At the PET-OMAD-S (machine-learned potential) level, In5BP4Sb2 in Pm shows a shear modulus (Hill average) of 28.73 GPa, a Young's modulus (Hill average) of 74.64 GPa, a Poisson's ratio (Hill average) of 0.299, a Vickers hardness (empirical estimate) of 4.339 GPa, a longitudinal speed of sound in a polycrystal of 4.382 km/s and a transverse speed of sound in a polycrystal of 2.347 km/s.
According to SevenNet-0 (machine-learned potential), SiGe2 in C222_1 has a shear modulus (Hill average) of 16.01 GPa, a Young's modulus (Hill average) of 43.42 GPa, a Poisson's ratio (Hill average) of 0.356, a Vickers hardness (empirical estimate) of 2.418 GPa, a longitudinal speed of sound in a polycrystal of 3.977 km/s and a transverse speed of sound in a polycrystal of 1.881 km/s.
According to MACE-MPA-0 (machine-learned potential), Au3Li3Mn2 in Pmmm (remark: not the ground state) has a shear modulus (Hill average) of 22.66 GPa, a Young's modulus (Hill average) of 60.94 GPa, a Poisson's ratio (Hill average) of 0.345, a longitudinal speed of sound in a polycrystal of 3.203 km/s, a transverse speed of sound in a polycrystal of 1.560 km/s and an elastic Debye temperature of 206.7 K.
According to MACE-MPA-0 (machine-learned potential), AgNiCo3Nb in Cc has a shear modulus (Hill average) of 87.19 GPa, a Young's modulus (Hill average) of 228.7 GPa, a highest zone-centre vibration of the computed cell of 304.8 cm⁻¹, an energy relative to the R3m order of -0.077 meV/atom, a Poisson's ratio (Hill average) of 0.312 and a longitudinal speed of sound in a polycrystal of 5.819 km/s.
At the SevenNet-l3i5 (machine-learned potential) level, AlPtYGe in Cmcm (remark: doubtful: it relaxed to a cell whose proportions differ from the given one's by over 8%) shows a shear modulus (Hill average) of 25.98 GPa, a Young's modulus (Hill average) of 72.04 GPa, a Poisson's ratio (Hill average) of 0.387, a longitudinal speed of sound in a polycrystal of 4.167 km/s, a transverse speed of sound in a polycrystal of 1.792 km/s and an elastic Debye temperature of 223.3 K.
At the PET-MAD-S 1.6 (machine-learned potential) level, AlBAs2 in R3m shows a shear modulus (Hill average) of 60.98 GPa, a Young's modulus (Hill average) of 149.8 GPa, an elastic constant C11 of 164.7 GPa, an elastic constant C12 of 34.08 GPa, an elastic constant C13 of 54.11 GPa and an elastic constant C33 of 229.8 GPa.
According to PET-OMat-S (machine-learned potential), CoB in Pnma has a shear modulus (Hill average) of 151.7 GPa, a Young's modulus (Hill average) of 388.4 GPa, a Poisson's ratio (Hill average) of 0.280, a longitudinal speed of sound in a polycrystal of 8.161 km/s, a transverse speed of sound in a polycrystal of 4.511 km/s and an elastic Debye temperature of 755.7 K. Experimentally, CoB (Pnma) has a Debye temperature of 696 K (calorimetric, low-temperature specific heat).
At the PET-OMat-S (machine-learned potential) level, MgHg5S3Se3 in P3m1 shows a shear modulus (Hill average) of 15.03 GPa, a Young's modulus (Hill average) of 40.54 GPa, an elastic constant C11 of 65.08 GPa, an elastic constant C12 of 36.64 GPa, an elastic constant C13 of 31.07 GPa and an elastic constant C33 of 75.04 GPa.
At the PBEsol level, NaHS in P2_1/m shows a shear modulus (Hill average) of 8.61 GPa, a Young's modulus (Hill average) of 22.92 GPa, a Poisson's ratio (Hill average) of 0.331, a longitudinal speed of sound in a polycrystal of 4.269 km/s and a transverse speed of sound in a polycrystal of 2.145 km/s.
According to MACE-MPA-0 (machine-learned potential), RhSc2Lu4O12 in P1 has a shear modulus (Hill average) of 56.90 GPa, a Young's modulus (Hill average) of 150.4 GPa, a Poisson's ratio (Hill average) of 0.321, a longitudinal speed of sound in a polycrystal of 5.322 km/s, a transverse speed of sound in a polycrystal of 2.731 km/s and an elastic Debye temperature of 393.2 K.
At the EAM (force field) level, Co8AgNiPt2 in P2/m shows a shear modulus (Hill average) of 53.00 GPa, a Young's modulus (Hill average) of 144.8 GPa, a Poisson's ratio (Hill average) of 0.366, a longitudinal speed of sound in a polycrystal of 4.629 km/s, a transverse speed of sound in a polycrystal of 2.125 km/s and an elastic Debye temperature of 310.3 K.
At the PET-MAD-S 1.6 (machine-learned potential) level, CsSiH in P2_1/m shows a shear modulus (Hill average) of 10.04 GPa, a Young's modulus (Hill average) of 25.22 GPa, a Poisson's ratio (Hill average) of 0.256, a longitudinal speed of sound in a polycrystal of 3.039 km/s, a transverse speed of sound in a polycrystal of 1.741 km/s and an elastic Debye temperature of 191.8 K.